Compound & Case & Theory & Remark & Result \\
\hline
O-Ru(cymene)(chd·H)*-decorated amorphous SiO2 (4.1 OH per nm²), made by O-H* + Ru(cymene)(chd) → O-Ru(cymene)(chd·H)* & reaction Ru(cymene)(chd·H)* + H2 → Ru(chd·H)(H2)* + cymene (with further changes of bonds), surface cell area 1.45 nm² & optB88-vdW//r2SCAN+rVV10 & not checked against measurements; a lower path may exist; one patch of a glass that a learned potential made; the precursor's own reaction is doubtful; the saddle covers only part of the step; the slab has a lower form & barrier height measured from the adsorbed state 1.40 eV; apparent activation energy relative to the separated reactants 1.21 eV \\
bare (100) face of TiN & dicarbonyl(cyclopentadienyl)(ethyl)ruthenium adsorbed on a full inhibitor layer of aniline (bound by aniline → C6H6N* + ½ H2; 4.5 per nm²), less one molecule per cell,, A = 1.78 nm², P = 10 Pa & transition-state theory on optB88-vdW//r2SCAN+rVV10 & not checked against measurements; with estimated vibrations & log10 of the equilibrium site occupancy (fraction of sites) by the intact molecule at 250 °C, neglecting reactions -4.9 \\